First-principles data

When H abstraction from N₂H₄* to give NH₂NH* and H* on Ru(0001) bearing 1.3 PhEt per nm² (1.59 nm² cell, PhEt: ethylbenzene) is calculated with harmonic transition-state theory on RPBE//rev-vdW-DF2, the 200 °C forward rate constant, log10(k/s⁻¹) is 4.2, the 300 °C forward rate constant, log10(k/s⁻¹) is 5.8, the 400 °C forward rate constant, log10(k/s⁻¹) is 6.9 and the 300 °C reverse rate constant per site at unit coverages, log10(k/s⁻¹) is -0.6.